First-principles data

* CoCl2(10-14), reaction Co* + 2 Cl* + 2 NMe3(g) → Co vacancy + CoCl2(NMe3)2(g) at a top Co atom (originally bonded to 5 Cl), 1.49 nm² cell: RPBE//r2SCAN+rVV10 (remark: not checked against measurements) net reaction energy per atom removed -0.54 eV
* glassy HfF4, reaction Hf* + 4 F* + HI(g) → Hf vacancy + HfF3I(g) + HF(g) at a top Hf atom (originally bonded to 6 F), 1.39 nm² surface cell: rev-vdW-DF2//r2SCAN+rVV10 (remark: r2SCAN+rVV10 missed its lab check on which materials etch; one site of one small amorphous model) net reaction energy per atom removed 2.59 eV